DFT results

tetragonal CuBa₂O₂F₂ in No. 139 was studied in WC, where its calculated band gap E_g equals 0.0 eV.